Calculated properties

Calculations on Ru (space group P63/mmc) (under a constant hydrostatic pressure of 4 GPa, in tension along [2-1-10], other stresses relaxed, stress and strain counted from the hydrostatic state) with DFT (r2SCAN) yield a lateral strain normal to both the tensile axis and [0001] at 1% elongation of -0.3 %, a lateral strain normal to both the tensile axis and [0001] at 2.5% elongation of -0.7 %, a lateral strain normal to both the tensile axis and [0001] at 5% elongation of -1.3 %, a lateral strain normal to both the tensile axis and [0001] at 7.5% elongation of -2.0 %, a lateral strain normal to both the tensile axis and [0001] at 10% elongation of -2.7 % and a lateral strain normal to both the tensile axis and [0001] at 12.5% elongation of -3.5 %.
Calculations on zirconia (space group #137) (tetragonal structure, in tension along [001], other stresses relaxed) with DFT (r2SCAN) yield a [100] lateral strain at a longitudinal tensile strain of 1% of -0.1 % and a [100] lateral strain at a longitudinal tensile strain of 2.5% of -0.2 %.
Calculations on an ordered alloy with B on 1 of 16 Si sites in Si (space group Fd-3m) (neutral Si15B cell of symmetry F-43m, in tension along [111], other stresses relaxed) with DFT (r2SCAN) yield a [1-10] lateral strain at a longitudinal tensile strain of 15% of -2.0 %, a [1-10] lateral strain at a longitudinal tensile strain of 16.2% of -2.0 %, a [1-10] lateral strain at a longitudinal tensile strain of 17.5% of -2.1 %, a [1-10] lateral strain at a longitudinal tensile strain of 18.8% of -2.1 % and a [1-10] lateral strain at a longitudinal tensile strain of 20% of -2.1 %.
With DFT (r2SCAN), we obtain for iridium (space group #225) (uniaxial tension along [111] superimposed on a constant hydrostatic tensile stress of 2 GPa, other stress components relaxed, stress and strain relative to the hydrostatic state) a lateral strain normal to both the tensile axis and [1-10] at 1% elongation of -0.2 %, a lateral strain normal to both the tensile axis and [1-10] at 2.5% elongation of -0.5 % and a lateral strain normal to both the tensile axis and [1-10] at 5% elongation of -0.9 %.
With DFT (r2SCAN), we obtain for silica (space group #152) (α-quartz-type, [0001] compressive loading, uniaxial stress conditions) a transverse strain along [2-1-10] at 12% compressive strain of 4.1 %.
With DFT (r2SCAN), we obtain for lithium niobate (space group #161) (LiNbO3-type crystal, [10-1-1] tensile test, cell otherwise free to relax) a [-12-10] lateral strain at a longitudinal tensile strain of 11.2% of -1.8 % and a [-12-10] lateral strain at a longitudinal tensile strain of 12.5% of -1.7 %.
With DFT (r2SCAN), we obtain for rhodium (space group #225) (under [210] uniaxial tensile stress) a [001] lateral strain at a longitudinal tensile strain of 11.2% of -5.0 % and a [001] lateral strain at a longitudinal tensile strain of 12.5% of -5.8 %.
Calculations on ruthenium aluminide (space group #221) (constant hydrostatic P = 8 GPa, tension ∥ [100], other σij relaxed, σ and ε referenced to the state under P alone) with DFT (r2SCAN) yield a lateral strain normal to both the tensile axis and [010] at 15% elongation of -4.1 %, a lateral strain normal to both the tensile axis and [010] at 16.3% elongation of -4.5 %, a lateral strain normal to both the tensile axis and [010] at 17.5% elongation of -4.9 %, a lateral strain normal to both the tensile axis and [010] at 18.1% elongation of -5.1 %, a lateral strain normal to both the tensile axis and [010] at 18.8% elongation of -5.4 % and a lateral strain normal to both the tensile axis and [010] at 20% elongation of -5.9 %.
With DFT (r2SCAN), we obtain for cobalt disilicide (space group #225) (C1 (fluorite) structure, fully relaxed tensile deformation in the [210] direction) (remark: past the first instability in r2SCAN) a lateral strain normal to both the tensile axis and [001] at 27.5% elongation of -4.8 %, a lateral strain normal to both the tensile axis and [001] at 30% elongation of -5.3 %, a lateral strain normal to both the tensile axis and [001] at 32.5% elongation of -5.7 %, a lateral strain normal to both the tensile axis and [001] at 35% elongation of -6.1 %, a lateral strain normal to both the tensile axis and [001] at 37.5% elongation of -6.6 % and a lateral strain normal to both the tensile axis and [001] at 40% elongation of -7.1 %.
Calculations on IrO2 (space group P42/mnm) (rutile-type structure, in tension along [100], other stresses relaxed) with DFT (r2SCAN) (remark: run without spin, though a magnetic state lies lower at the highest stress) yield a [010] lateral strain at a longitudinal tensile strain of 30% of -19.2 %, a [010] lateral strain at a longitudinal tensile strain of 32.5% of -20.3 %, a [010] lateral strain at a longitudinal tensile strain of 35% of -21.5 % and a [010] lateral strain at a longitudinal tensile strain of 37.5% of -22.4 %.
With DFT (r2SCAN), we obtain for an ordered alloy formed by replacing 1 out of every 16 Ge atoms with Ti in germanium (space group #227) (Ge15Ti (F-43m), uncharged cell, stretched in the [111] direction with all other strains free to relax) a lateral strain normal to both the tensile axis and [1-10] at 15% elongation of -2.5 %, a lateral strain normal to both the tensile axis and [1-10] at 17.5% elongation of -3.0 %, a lateral strain normal to both the tensile axis and [1-10] at 18.6% elongation of -3.2 % and a lateral strain normal to both the tensile axis and [1-10] at 20% elongation of -3.4 %.
Calculations on molybdenum disilicide (space group #139) (C11b structure, uniaxial tension along [001], all other stress components relaxed) with DFT (r2SCAN) (remark: past the first instability in r2SCAN) yield a lateral strain normal to both the tensile axis and [100] at 10% elongation of -1.6 %, a lateral strain normal to both the tensile axis and [100] at 12.5% elongation of -1.9 %, a lateral strain normal to both the tensile axis and [100] at 15% elongation of -2.2 %, a lateral strain normal to both the tensile axis and [100] at 17.5% elongation of -2.5 %, a lateral strain normal to both the tensile axis and [100] at 20% elongation of -2.8 % and a lateral strain normal to both the tensile axis and [100] at 22.5% elongation of -3.0 %.
Calculations on copper (space group #225) (constant hydrostatic P = 4 GPa, tension ∥ [100], other σij relaxed, σ and ε referenced to the state under P alone) with DFT (r2SCAN) (remark: past the first instability in r2SCAN) yield a lateral strain normal to both the tensile axis and [010] at 10% elongation of -3.3 %, a lateral strain normal to both the tensile axis and [010] at 12.5% elongation of -3.9 %, a lateral strain normal to both the tensile axis and [010] at 15% elongation of -4.3 %, a lateral strain normal to both the tensile axis and [010] at 17.5% elongation of -4.8 %, a lateral strain normal to both the tensile axis and [010] at 20% elongation of -5.1 % and a lateral strain normal to both the tensile axis and [010] at 22.5% elongation of -5.4 %.
Calculations on Ga2O3 (space group C2/m) (β-gallia-type structure, axes b < c < a, β = 104°, in tension along [10-1], other stresses relaxed) with DFT (r2SCAN) yield a [010] lateral strain at a longitudinal tensile strain of 1% of -0.3 %, a [010] lateral strain at a longitudinal tensile strain of 2.5% of -0.6 %, a [010] lateral strain at a longitudinal tensile strain of 5% of -1.2 %, a [010] lateral strain at a longitudinal tensile strain of 7.5% of -1.7 % and a [010] lateral strain at a longitudinal tensile strain of 8.8% of -2.0 %.
Calculations on GaN (space group P63mc) (wurtzite structure, under a constant hydrostatic pressure of 4 GPa, in tension along [0001], other stresses relaxed, stress and strain counted from the hydrostatic state) with DFT (r2SCAN) yield a lateral strain normal to both the tensile axis and [2-1-10] at 1% elongation of -0.2 %, a lateral strain normal to both the tensile axis and [2-1-10] at 2.5% elongation of -0.5 %, a lateral strain normal to both the tensile axis and [2-1-10] at 5% elongation of -0.9 %, a lateral strain normal to both the tensile axis and [2-1-10] at 7.5% elongation of -1.2 %, a lateral strain normal to both the tensile axis and [2-1-10] at 10% elongation of -1.4 % and a lateral strain normal to both the tensile axis and [2-1-10] at 12.5% elongation of -1.5 %.
With DFT (r2SCAN), we obtain for titanium nitride (space group #225) (constant hydrostatic P = 4 GPa, tension ∥ [111], other σij relaxed, σ and ε referenced to the state under P alone) a [1-10] lateral strain at a longitudinal tensile strain of 1% of -0.2 %, a [1-10] lateral strain at a longitudinal tensile strain of 2.5% of -0.6 %, a [1-10] lateral strain at a longitudinal tensile strain of 5% of -1.1 %, a [1-10] lateral strain at a longitudinal tensile strain of 7.5% of -1.6 %, a [1-10] lateral strain at a longitudinal tensile strain of 10% of -2.1 % and a [1-10] lateral strain at a longitudinal tensile strain of 12.5% of -2.5 %.
With DFT (r2SCAN), we obtain for TaN (space group P-6m2) (WC-type structure, under a constant hydrostatic pressure of 8 GPa, in tension along [0001], other stresses relaxed, stress and strain counted from the hydrostatic state) a lateral strain normal to both the tensile axis and [2-1-10] at 1% elongation of -0.2 %, a lateral strain normal to both the tensile axis and [2-1-10] at 2.5% elongation of -0.4 %, a lateral strain normal to both the tensile axis and [2-1-10] at 5% elongation of -0.8 %, a lateral strain normal to both the tensile axis and [2-1-10] at 7.5% elongation of -1.1 %, a lateral strain normal to both the tensile axis and [2-1-10] at 10% elongation of -1.4 % and a lateral strain normal to both the tensile axis and [2-1-10] at 12.5% elongation of -1.6 %.
With DFT (r2SCAN), we obtain for Al (space group Fm-3m) (under a constant hydrostatic pressure of 8 GPa, in tension along [111], other stresses relaxed, stress and strain counted from the hydrostatic state) (remark: past the first instability in r2SCAN) a lateral strain normal to both the tensile axis and [1-10] at 20% elongation of -3.0 %, a lateral strain normal to both the tensile axis and [1-10] at 22.5% elongation of -3.3 %, a lateral strain normal to both the tensile axis and [1-10] at 25% elongation of -3.4 %, a lateral strain normal to both the tensile axis and [1-10] at 27.5% elongation of -3.6 %, a lateral strain normal to both the tensile axis and [1-10] at 30% elongation of -3.7 % and a lateral strain normal to both the tensile axis and [1-10] at 32.5% elongation of -3.9 %.
Calculations on C (space group Fd-3m) (under a constant hydrostatic pressure of 8 GPa, in tension along [111], other stresses relaxed, stress and strain counted from the hydrostatic state) with DFT (r2SCAN) yield a [1-10] lateral strain at a longitudinal tensile strain of 13.2% of -0.5 %, a [1-10] lateral strain at a longitudinal tensile strain of 13.8% of -0.6 %, a [1-10] lateral strain at a longitudinal tensile strain of 14.4% of -0.6 % and a [1-10] lateral strain at a longitudinal tensile strain of 15% of -0.7 %.
Calculations on InP (space group F-43m) (in tension along [210], other stresses relaxed) with DFT (r2SCAN) yield a [001] lateral strain at a longitudinal tensile strain of 15% of -8.0 %, a [001] lateral strain at a longitudinal tensile strain of 17.5% of -9.8 %, a [001] lateral strain at a longitudinal tensile strain of 20% of -11.8 %, a [001] lateral strain at a longitudinal tensile strain of 22.5% of -13.9 %, a [001] lateral strain at a longitudinal tensile strain of 25% of -16.8 % and a [001] lateral strain at a longitudinal tensile strain of 26.2% of -18.2 %.
With DFT (r2SCAN), we obtain for nickel monoaluminide (space group #221) (constant hydrostatic P = 4 GPa, tension ∥ [100], other σij relaxed, σ and ε referenced to the state under P alone) (remark: past the first instability in r2SCAN) a lateral strain normal to both the tensile axis and [010] at 40% elongation of -10.8 %, a lateral strain normal to both the tensile axis and [010] at 42.5% elongation of -11.0 %, a lateral strain normal to both the tensile axis and [010] at 45% elongation of -11.2 %, a lateral strain normal to both the tensile axis and [010] at 47.5% elongation of -11.3 %, a lateral strain normal to both the tensile axis and [010] at 50% elongation of -11.4 % and a lateral strain normal to both the tensile axis and [010] at 52.5% elongation of -11.6 %.
With DFT (r2SCAN), we obtain for an ordered alloy with Ca on 1 of 8 Al sites in AlN (space group P63mc) (wurtzite structure, neutral Al7CaN8 cell of symmetry Cm, in tension along [0001], other stresses relaxed) (remark: the cell distorts with no load, and only one orientation of that was followed) a lateral strain normal to both the tensile axis and [-12-10] at 12.2% elongation of -1.8 %, a lateral strain normal to both the tensile axis and [-12-10] at 12.5% elongation of -1.8 % and a lateral strain normal to both the tensile axis and [-12-10] at 12.8% elongation of -1.8 %.
With DFT-PBEsol, we obtain for cobalt (space group #194) (constant hydrostatic P = 4 GPa, tension ∥ [2-1-10], other σij relaxed, σ and ε referenced to the state under P alone) a lateral strain normal to both the tensile axis and [0001] at 10% elongation of -4.6 %.
With DFT (r2SCAN), we obtain for aluminum arsenide (space group #216) (under [110] uniaxial tensile stress) a [001] lateral strain at a longitudinal tensile strain of 15% of -8.1 %, a [001] lateral strain at a longitudinal tensile strain of 17.5% of -9.6 %, a [001] lateral strain at a longitudinal tensile strain of 20% of -11.2 %, a [001] lateral strain at a longitudinal tensile strain of 22.5% of -12.9 %, a [001] lateral strain at a longitudinal tensile strain of 25% of -14.6 % and a [001] lateral strain at a longitudinal tensile strain of 27.5% of -16.9 %.